Computed values

formula  space group  functional  PBE valley splitting at the VBM [meV]
K2PbSnO3  R3m  PBE with spin-orbit coupling  0.000